Computed values

tetragonal TiNbGe (I4/mmm), (001) face, 14.2 Å slab | vdW-DF2 | density of states N(E) averaged over approximately E_F ± 0.2 eV 0.845 states/eV per atom
tetragonal MgRhZn (I4/mmm), (001) face, 6.8 Å slab | DFT (PBEsol) (remark: doubtful) | density of states N(E) averaged over approximately E_F ± 0.2 eV 0.334 states/eV per atom
orthorhombic LaZnAl (Imm2), (100) face, 9.2 Å slab | DFT (PBEsol) | density of states N(E) averaged over approximately E_F ± 0.2 eV 0.732 states/eV per atom
hexagonal TiTaAlN (P-6m2), (11-20) face, 4.5 Å slab | r2SCAN meta-GGA | density of states N(E) averaged over approximately E_F ± 0.2 eV 0.539 states/eV per atom
cubic Cr2Pt6B (Fm-3m), (111) face, 9.2 Å slab | r2SCAN meta-GGA | density of states N(E) averaged over approximately E_F ± 0.2 eV 1.034 states/eV per atom | electron spin polarization in an energy window around E_F 42.23 % | highest spin moment of any atom 3.762 μ_B
hexagonal VAu3 (P63/mmc), (10-10) face, 9.9 Å slab | DFT (PBEsol) (remark: not the ground state) | density of states N(E) averaged over approximately E_F ± 0.2 eV 1.091 states/eV per atom | electron spin polarization in an energy window around E_F 56.37 % | highest spin moment of any atom 2.227 μ_B
tetragonal Sc4Pd5Ag (P4/mmm), (110) face, 4.7 Å slab | DFT (PBEsol) | density of states N(E) averaged over approximately E_F ± 0.2 eV 0.714 states/eV per atom
W5Ag, (010) film, about 14 Å thick ({100} on the underlying cubic axes), with Re for the outermost W | HSE12s | density of states N(E) averaged over approximately E_F ± 0.2 eV 0.660 states/eV per atom
orthorhombic Pd4Au (Immm), (001) face, 20.8 Å slab | vdW-DF-cx | density of states N(E) averaged over approximately E_F ± 0.2 eV 1.922 states/eV per atom
tetragonal Ag8Al (I4/mmm), (001) face, 4.1 Å slab | r2SCAN meta-GGA (remark: doubtful: the k-mesh, or the interpolation on it, may be too coarse) | density of states N(E) averaged over approximately E_F ± 0.2 eV 0.252 states/eV per atom
RhCo2 (P4/nmm) | HSE06 hybrid DFT | density of states N(E) averaged over approximately E_F ± 0.2 eV 0.472 states/eV per atom | electron spin polarization in an energy window around E_F -48.68 % | highest spin moment of any atom 2.136 μ_B
monoclinic Pd8AgTe2 (C2/m), (100) face, 13.8 Å slab | r2SCAN meta-GGA | density of states N(E) averaged over approximately E_F ± 0.2 eV 0.508 states/eV per atom
rhombohedral Ca4Ga2Al (R-3m), (10-11) face, 8.7 Å slab | r2SCAN meta-GGA | density of states N(E) averaged over approximately E_F ± 0.2 eV 1.157 states/eV per atom
orthorhombic CoAsS (Pmn21), (010) face, 18.1 Å slab | r2SCAN+SOC | density of states N(E) averaged over approximately E_F ± 0.2 eV 0.137 states/eV per atom
tetragonal IrRh4Al5 (P4/mmm), (110) face, 8.4 Å slab | TASK | density of states N(E) averaged over approximately E_F ± 0.2 eV 0.359 states/eV per atom
tetragonal Y5PtTe4 (I4/mmm), (110) face, 6.0 Å slab | BEEF-vdW | density of states N(E) averaged over approximately E_F ± 0.2 eV 0.869 states/eV per atom
tetragonal YNi2SiP (I4mm), (100) face, 7.7 Å slab | MS-B86bl | density of states N(E) averaged over approximately E_F ± 0.2 eV 0.624 states/eV per atom
trigonal Zn2InSb2 (P-3m1), (11-20) face, 6.5 Å slab | r2SCAN meta-GGA | density of states N(E) averaged over approximately E_F ± 0.2 eV 0.349 states/eV per atom
Ba3Pd7In2, (100) film, about 14 Å thick (on the ordered crystal's own axes) | r2SCAN meta-GGA (remark: doubtful: a label or description may not fit the structure that was computed) | density of states N(E) averaged over approximately E_F ± 0.2 eV 0.464 states/eV per atom
tetragonal CaPt2Ga2 (I4/mmm), (100) face, 4.1 Å slab | DFT (PBEsol) (remark: doubtful) | density of states N(E) averaged over approximately E_F ± 0.2 eV 0.609 states/eV per atom
cubic HgTl (Pm-3m) | LDA (VWN) | density of states N(E) averaged over approximately E_F ± 0.2 eV 0.523 states/eV per atom | ⟨v_F⟩ 11.00 10⁵ m/s
hexagonal MgScAu2 (P63/mmc), (11-20) face, 11.3 Å slab | vdW-DF2 | density of states N(E) averaged over approximately E_F ± 0.2 eV 0.807 states/eV per atom
orthorhombic Mo3CoNi2Si3 (Imm2), (100) face, 5.5 Å slab | r2SCAN+rVV10 | density of states N(E) averaged over approximately E_F ± 0.2 eV 0.847 states/eV per atom
Ca4Ag2Ga (R-3m) | DFT-LDA | density of states N(E) averaged over approximately E_F ± 0.2 eV 0.551 states/eV per atom
tetragonal RuCuAl4 (P4/mmm), (101) face, 10.0 Å slab | DFT-LDA (remark: doubtful: the k-mesh, or the interpolation on it, may be too coarse) | density of states N(E) averaged over approximately E_F ± 0.2 eV 0.491 states/eV per atom
tetragonal Y5PdIn4 (P4/mmm), (110) face, 9.9 Å slab | DFT-LDA | density of states N(E) averaged over approximately E_F ± 0.2 eV 0.788 states/eV per atom
HoNiBi (F-43m) | PBEsol+U | density of states N(E) averaged over approximately E_F ± 0.2 eV 2.413 states/eV per atom | ⟨v_F⟩ 1.183 10⁵ m/s | electron spin polarization in an energy window around E_F -70.01 % | highest spin moment of any atom 3.376 μ_B
Sc2HfPd3Ge3 (Amm2), (010) surface, 5.8 Å film | r2SCAN meta-GGA | density of states N(E) averaged over approximately E_F ± 0.2 eV 0.583 states/eV per atom
Pd2Sn3 (P63/mmc) | DFT (PBEsol) | density of states N(E) averaged over approximately E_F ± 0.2 eV 0.331 states/eV per atom | Voigt–Reuss–Hill shear modulus 32.93 GPa | VRH Young's modulus 89.27 GPa | stiffness matrix element C11 139.2 GPa | stiffness matrix element C12 94.13 GPa | stiffness matrix element C13 71.60 GPa
GdCuCd (P-62m) | HSE06 hybrid DFT | density of states N(E) averaged over approximately E_F ± 0.2 eV 0.565 states/eV per atom | electron spin polarization in an energy window around E_F 19.08 % | highest spin moment of any atom 7.236 μ_B
monoclinic Mg2PtAg3O6 (C2/m), (010) face, 13.8 Å slab | r2SCAN meta-GGA | density of states N(E) averaged over approximately E_F ± 0.2 eV 0.547 states/eV per atom
hexagonal Sc2SbTe (P63/mmc), (11-20) face, 6.1 Å slab | DFT (PBEsol) | density of states N(E) averaged over approximately E_F ± 0.2 eV 0.685 states/eV per atom